Computed values

[r2SCAN] LiGaCr4Se8 (lithium gallium chromium selenide) (F-43m, #216): E_VBM − E_VBM(opposite spin) = 0.11 eV, CBM offset between the two spin channels = 0.55 eV
[r2SCAN] K3IrO4 (I4/mmm): E_VBM − E_VBM(opposite spin) = 0.87 eV, CBM offset between the two spin channels = 0.44 eV
[r2SCAN+U] pyrochlore Mn2In2O7: E_VBM − E_VBM(opposite spin) = 0.00 eV, CBM offset between the two spin channels = 0.37 eV
[r2SCAN+U] sillenite Bi12CrO20: E_VBM − E_VBM(opposite spin) = 1.26 eV, CBM offset between the two spin channels = 0.04 eV